DFT results

formula  symmetry  case  functional  remark  result
TiMo3S7Se  Pm  Cl on the S site (site 6 of 7), substitution level 1/28  r2SCAN+D3(BJ)  -  density of electronic states g(E) within roughly 0.4 eV on either side of the Fermi level 0.275 states/eV per atom
Rb2HOBr  P21/m  -  HSE06  -  theoretical direct band gap 4.917 eV
Nb3Si2  P4/mbm  Sr on the Nb site (6-fold site), substitution level 1/18  HSE06  -  density of electronic states g(E) within roughly 0.4 eV on either side of the Fermi level 0.386 states/eV per atom
Pb2Sn4SSe5  P1  Bi on the Se site (site 3 of 5), substitution level 1/10  LDA  -  substitution energy E_sub 1.51 eV
Cu4In3GaO8  P2/m  Cl on the O site (site 3 of 4), substitution level 1/16  SevenNet-l3i5 (machine-learned potential)  -  substitution energy E_sub 2.38 eV
Sn3S4Se2  P3m1  Sb on the Se site (site 1 of 2), substitution level 1/14  SCAN0  -  total spin moment per cell 1 μB; largest single-site spin moment (m_max) 0.225 μB
C15 TiCo2  Fd-3m  Cr on the Ti site, substitution level 1/8  LDA  -  density of electronic states g(E) within roughly 0.4 eV on either side of the Fermi level 1.550 states/eV per atom; degree of spin polarisation around E_F -4.00 %; total spin moment per cell 5.345 μB; largest single-site spin moment (m_max) 2.505 μB
KCuFCl2  I4/mcm  -  HSE06  -  theoretical energy band gap 0.00 eV
Mg3BN3  P4/mmm  -  HSE06  doubtful  orientationally averaged effective hole mass (harmonic average) 0.975 m₀
WC-type RuB  -  Mg on the Ru site, substitution level 1/18  r2SCAN  -  substitution energy E_sub 2.45 eV
V2MnRu3  P4/mmm  (110) surface, 8.5 Å film  r2SCAN  not the ground state; doubtful  magnetic moment per atom 0.59 μB per atom
YSeF  Pnma  neutral Se vacancy defect, periodic cell with 24 atoms  HSE06  -  theoretical largest energy gap near the Fermi level 1.941 eV; theoretical occupied-unoccupied gap 0.773 eV